Calculated properties

DFT-r2SCAN run on Cu₆NiPt₃Sc₆ (P-6, #174) finished: calculated band gap = 0.0 eV
DFT (LDA) run on OV₆ (P-31m, #162), on the lattice of Ti6O finished: calculated band gap = 0.0 eV
mTASK run on HfZrMoTiO8 (P222) finished: calculated band gap = 1.0 eV
DFT-r2SCAN run on calcium metaborate (I4/m, #87) finished: calculated band gap = 6.2 eV
DFT-HSE06 run on sillenite-type Bi₁₂O₂₀Ti finished: calculated band gap = 3.6 eV [observed: band gap = 3.1 eV (sillenite, single crystal)]
rVV10 run on rocksalt burnt lime (Fm-3m, #225), -2.4% biaxial strain in the (110) plane finished: calculated band gap = 3.5 eV [observed: unstrained CaO (NaCl type, Fm-3m): band gap = 7.0 eV (approximate value)]
DFT-HSE06 run on Bi2Si2O7 (C2/m), +1% biaxial strain in the (001) plane, other dimensions held finished: calculated band gap = 3.5 eV
DFT-HSE06 run on Cu₅Ir (Amm2, #38) finished: calculated band gap = 0.0 eV